1. amorphous SiO2 surface at a coverage of 4.1 OH per nm², surface O atom (bonded to Si, and to Al of the adsorbate; 0.2 Å below the adsorbate-free surface's top heavy atom) beside reacted AlMe2(OiPr) (split into C4H10AlO (on O) and CH3 (on Si)), adsorbed at a surface density of 0.69 × 10¹⁴ per cm²: r²SCAN on r²SCAN+rVV10 geometries (remark: one small patch, and a learned potential made the glass; the surface is metastable, as it has a lower form; other products may be lower) atoms-in-molecules (AIM) charge on O in the ground state -1.63 e, Bader atomic charge q(O) in the core-hole final state, hole charge counted -0.89 e